Calculated properties

ferroelectric orthorhombic HfO$_{2}$, carbon-scandium pair (C$_{\mathrm{O}}$–Sc$_{\mathrm{Hf}}$), charge 0, spin 1/2, on the O site with 3 Hf at a mean 2.10 Å, about C1 symmetry, nucleus: Sc with 6 O at 2.05 to 2.31 Å and 1 C at 2.21 Å, part of the defect, 2.21 Å from the atom with the most spin by PBEsol on HSE06 geometries (remark: this charge is never the stable one; the electron may be partly the host's own) → spin density integrated over the atom's Voronoi cell 0.006 electrons